- BaVNiAs2 [I-4m2], spins up-up-down: DFT (PBEsol) electronic density of states near the Fermi level (within about 0.4 eV) 0.579 states/eV per atom, spin polarization near the Fermi level 13.20 %, max. atomic spin moment ms 1.119 μB, energy with respect to the calculation started from parallel spins 4.566 meV per V atom
- cubic In4Sn4SbP3 [No. 215]: AM05 (remark: doubtful) electronic density of states near the Fermi level (within about 0.4 eV) 0.376 states/eV per atom
- trigonal Ti3VSi2N2 [No. 164], using the Ti3VAl2N2 cell parameters: N12 electronic density of states near the Fermi level (within about 0.4 eV) 0.617 states/eV per atom
- orthorhombic SrAg3 [No. 62]: hybrid DFT (HSE06) electronic density of states near the Fermi level (within about 0.4 eV) 0.344 states/eV per atom, energy relative to the R-3m phase -26.21 meV per atom
- monoclinic Ni2Co3RuSi4 [No. 12]: WC electronic density of states near the Fermi level (within about 0.4 eV) 0.634 states/eV per atom
- D019 Fe3Ge [No. 194], magnetic configuration: parallel: DFT (PBEsol) (remark: doubtful) electronic density of states near the Fermi level (within about 0.4 eV) 0.883 states/eV per atom
- trigonal Ti8Al4CN3 [No. 164]: optB86b-vdW electronic density of states near the Fermi level (within about 0.4 eV) 0.446 states/eV per atom
- monoclinic Mg8Pt4Pd2ZnIn [No. 10]: hybrid DFT (HSE06) electronic density of states near the Fermi level (within about 0.4 eV) 0.272 states/eV per atom